* HfAuIn intermetallic (I4/mmm, tetragonal): hybrid DFT (HSE06) calculated energy band gap 0.00 eV
* MoBiO4 (molybdenum bismuth oxide) (Pnc2, orthorhombic), (010) facet, d_slab = 8.1 Å: DFT-LDA electron affinity χ 4.80 eV
* Y2Sc6AlGaN10 (C2): DFT (PBEsol) (remark: doubtful: the gap is so narrow that the bands may be inverted) hole eff. mass (directional harmonic avg.) 0.400 m_e
* Ba4Nb2O9 (P63/m), Cs substituting for Ba (site 3 of 3), 1 in 8: DFT (PBEsol) ΔE_sub 4.17 eV
* ordered In0.6Al0.4P0.6Sb0.4 (Cm, monoclinic), Sb(Al)^{0} center (next to 4 P), simulation box of 30 atoms: hybrid DFT (HSE06) calculated largest eigenvalue gap in the neighborhood of the Fermi level 0.272 eV, calculated HOMO-LUMO gap 0.272 eV
* Zr3Ti3Ta2N2 (Fmmm): hybrid DFT (HSE06) density of electronic states g(E) within roughly 0.4 eV on either side of the Fermi level 0.522 states/eV per atom
* cubic Laves phase ZrCr2, Mo(Zr) center, 1 in every 8 substituted: DFT (PBEsol) ΔE_sub 0.37 eV
* Fr2AsCl5 (I4mm, tetragonal), S(Cl) center (site 2 of 2), 1 in every 20 substituted: DFT (r2SCAN) ΔE_sub 2.40 eV
* SrMgSi (strontium magnesium silicide) (Pnma, orthorhombic), (100) facet, d_slab = 15.5 Å: DFT (r2SCAN) E_surf 1.19 J/m²
* CaMg4Ag2 intermetallic (P42/mnm, tetragonal), V(Mg)^{0} center, simulation box of 28 atoms: DFT (PBEsol) density of electronic states g(E) within roughly 0.4 eV on either side of the Fermi level 0.433 states/eV per atom
* Ge3Se2Te(010) (P21/m, monoclinic), d_slab = 4.0 Å: DFT-LDA calculated energy band gap 1.27 eV
* As2Se3 (C2/m, monoclinic), Ti(As) center (3-fold site), 1 in every 12 substituted: DFT-LDA (remark: doubtful) total magnetic moment per cell 0.261 Bohr magnetons, largest atomic spin magnetic moment 0.166 Bohr magnetons
* V7Al intermetallic (R-3m, rhombohedral), Ga(Al) center, 1 in every 4 substituted: SevenNet-l3i5 (machine-learned potential) ΔE_sub -0.12 eV
* Ta3TiC4 (R-3m), (11-20) surface, 7.8 Å film: r2SCAN+SOC workfunction 3.92 eV
* Rb2ZrF6 (P-3m1), S substituting for F, 1 in 18: r2SCAN+rVV10 calculated largest eigenvalue gap in the neighborhood of the Fermi level 3.524 eV, calculated HOMO-LUMO gap 1.186 eV
* Ti2WAgAl8 (P4mm), Cd substituting for Al (next to 8 Al and 4 W), 1 in 16: DFT (r2SCAN) (remark: doubtful: a missing or small moment may come from starting with too little spin, or none) largest atomic spin magnetic moment 0.000 Bohr magnetons
* FePt2 intermetallic (I4/mmm, tetragonal), (001) facet, d_slab = 11.3 Å: MS-B86bl workfunction 5.07 eV
* PtTeSe4 (P-1): rVV10 V/N 24.7 Å^3/atom
* GaAl5 (P-6m2), (11-20) surface, 4.3 Å film: DFT (PBEsol) E_surf 1.03 J/m²
* PdBiS (palladium bismuth sulfide) (P213, cubic): rSCAN density of electronic states g(E) within roughly 0.4 eV on either side of the Fermi level 0.392 states/eV per atom
* LaY3Hf3 (Amm2): DFT (r2SCAN) calculated energy band gap 0.00 eV
* ordered Ga0.25Al0.75As0.5P0.5 (Pm, monoclinic), V(Ga)^{0} center, 32-atom host supercell, chemical potentials taken from the elemental phases: PBEsol+D3(BJ) (remark: doubtful: it includes the strain energy of another functional's geometry) defect formation energy 4.73 eV
* ordered PbS0.625Se0.375 (P2/m, monoclinic), P(Se) center (site 1 of 2), 1 in every 6 substituted: r2SCAN+rVV10 calculated largest eigenvalue gap in the neighborhood of the Fermi level 0.357 eV, calculated HOMO-LUMO gap 0.000 eV
* FePt4Pd intermetallic (P4/mmm, tetragonal): DFT (r2SCAN) total magnetic moment per atom 0.76 μB/atom